- beta-selenium dioxide (Pmc21), (001) in-plane biaxial strain of +0.8%: PBE0 theoretical bandgap energy 5.83 eV
- Y4HfZrZn6 (C2/m): SG4 formation enthalpy -0.26 eV atom⁻¹
- AgNi2Si (I4/mcm): r2SCAN-L average DOS within approximately ±0.4 eV of the Fermi level 0.487 states/eV per atom
- BiGaF6 (R-3): GAM (remark: doubtful: it includes the strain energy of another functional's geometry) formation enthalpy -2.67 eV atom⁻¹
- TaPt (Cmcm), (010) in-plane biaxial strain of +3%, no out-of-plane cell relaxation: DFT-HSE06 average DOS within approximately ±0.2 eV of the Fermi level 0.485 states/eV per atom, average v_F 4.215 10⁵ m/s, strain energy per atom 49.79 meV atom⁻¹, ⟨σ_∥⟩ (tension positive) 15.11 GPa
- Zr2AgCu (P4/mmm): SOGGA (remark: without LO-TO splitting) top zone-centre optical mode 197 cm⁻¹
- BeCN2 (I-4m2), (001) in-plane biaxial strain of +1.5%: DD-r2SCANH theoretical bandgap energy 6.32 eV
- niobium diphosphide (C2/m), (001) in-plane biaxial strain of +0.5%: DFT-r2SCAN a-axis length 8.917 Å, lattice constant b 3.311 Å, c-axis length 7.547 Å, volumetric mass density 5.292 g/cm³, average nearest-neighbour interatomic distance 2.466 Å, min. P–1NN distance 2.202 Å; vs experimental value: unstrained NbP2 (C2/m): density 5.392 g/cm³ (X-ray)
- TiTaNbC3 (P-3m1): DFT (LDA) formation enthalpy -0.79 eV atom⁻¹
- CrAu5 (Cmmm), (001) in-plane biaxial strain of -1.5%: r2SCAN-L average DOS within approximately ±0.4 eV of the Fermi level 0.352 states/eV per atom, largest single-site spin moment (m_max) 3.800 μB
- In3AlAs2Sb2 (P3m1), +1% axial strain in the [0001] direction: GAM minimum optical phonon frequency ω_min at the Γ point (imaginary modes negative) 33.11 cm⁻¹
- Ge2SiC (Pmm2), (001) in-plane biaxial strain of +3%: DFT-PBEsol theoretical bandgap energy 0.00 eV
- InGa3Al2N6 (C222): PET-OMAD-S+D3(BJ) (machine-learned potential) G_H 88.70 GPa, Young's modulus E in the Hill approximation 229.2 GPa, ν (Hill average) 0.292, H_V (empirical estimate) 13.39 GPa, polycrystalline longitudinal elastic wave velocity v_l 7.365 km s⁻¹, polycrystalline shear wave velocity 3.992 km s⁻¹
- NaLiSn2Cl6 (R3): DFT-r2SCAN harmonic average of the effective mass of holes over crystal directions 3.682 mₑ, G_H 4.90 GPa, Young's modulus E in the Hill approximation 12.66 GPa, elastic stiffness constant C11 20.44 GPa, elastic stiffness constant C12 12.01 GPa
- HfMoB2 (Amm2): DFT-r2SCAN formation enthalpy -0.77 eV atom⁻¹
- rutile-type ZrO2 (P42/mnm): DFT-PBEsol theoretical bandgap energy 3.57 eV; vs experimental value: ZrO2 (phase not stated): band gap 5.68 eV